Si5C7 [Cm, no. 8], +1% biaxial strain parallel to (010)
functional: DFT-r2SCAN
unit-cell parameter a: 12.82 angstrom
unit cell dimension b: 2.768 angstrom
c-axis length: 7.357 angstrom
D_calc: 2.902 g/cm3
average nearest-neighbour interatomic distance: 1.713 angstrom
shortest Si nearest-neighbour distance: 1.784 angstrom

PbGe2SnTe5 [P3m1, no. 156]
functional: rev-vdW-DF2
unit-cell parameter a: 4.266 angstrom
c-axis length: 17.23 angstrom
D_calc: 6.784 g/cm3
average nearest-neighbour interatomic distance: 2.957 angstrom
shortest Te nearest-neighbour distance: 2.875 angstrom
maximum distance from Te to its first-shell neighbors: 3.132 angstrom

NdMn5Cu2O12 [Immm]
functional: PBE+U
unit-cell parameter a: 7.411 angstrom
unit cell dimension b: 7.489 angstrom
c-axis length: 7.569 angstrom

PHF2 [P212121, no. 19], -1.5% biaxial strain parallel to (001)
functional: r2SCAN+D3(BJ)
unit-cell parameter a: 4.202 angstrom
unit cell dimension b: 6.007 angstrom
c-axis length: 7.535 angstrom
D_calc: 2.444 g/cm3
average nearest-neighbour interatomic distance: 1.506 angstrom
shortest F nearest-neighbour distance: 1.599 angstrom

Ru2PtNi [P3m1, no. 156], -0.5% biaxial strain parallel to (0001)
functional: DFT-r2SCAN
unit-cell parameter a: 2.695 angstrom
c-axis length: 8.471 angstrom
D_calc: 14.21 g/cm3
average nearest-neighbour interatomic distance: 2.566 angstrom
shortest Pt nearest-neighbour distance: 2.641 angstrom
maximum distance from Pt to its first-shell neighbors: 2.776 angstrom

BaCa2Co6O12 [P-6]
functional: PBE+U
unit-cell parameter a: 9.224 angstrom
c-axis length: 3.167 angstrom

cubic zirconium mononitride
functional: DFT-PBEsol
unit-cell parameter a: 4.544 angstrom
D_calc: 7.449 g/cm3
average nearest-neighbour interatomic distance: 2.272 angstrom
shortest N nearest-neighbour distance: 2.272 angstrom
maximum distance from N to its first-shell neighbors: 2.272 angstrom
lab value: a = 4.56 Å (cubic, 298 K), density 7.349 g/cm³ (NaCl type, X-ray density)

ZnSnO3 (zinc metastannate) [C2/m, no. 12], +3.6% axial strain in the [010] direction
functional: DFT-PBEsol
unit-cell parameter a: 12.62 angstrom
unit cell dimension b: 3.351 angstrom
c-axis length: 6.042 angstrom
D_calc: 6.229 g/cm3
average nearest-neighbour interatomic distance: 1.962 angstrom
shortest O nearest-neighbour distance: 1.925 angstrom